First-principles data

## AlGaNAs(110) surface (Pmn2$_{1}$, #31), 12.6-Å-thick slab
HSE06 results
electron affinity χ: 5.0 eV

## Al$_{4}$CuCo$_{2}$Ru(100) surface (I4/mmm, #139), 3.9-Å-thick slab
HSE03 results
magnetic moment per atom: 0.4 μB/atom

## Ca2MnO4 (Pbam)
PBEsol results
magnetic moment per atom: 0.4 μB/atom

## Pd$_{4}$Ti$_{3}$Sb$_{4}$ (I$\bar{4}$2m, #121)
PBEsol+DMFT results
maximum dynamically screened moment of a d shell in the paramagnetic state: 0.046 Bohr magnetons
max. d-shell μ$_{inst}$: 1.618 Bohr magnetons